{"compound": "corundum-type Mg4Ta2O9", "space_group": "P-3c1, No. 165", "system": "(0001) facet", "method": "r²SCAN", "O adsorption energy with the functional used in this calculation [eV]": 3.43}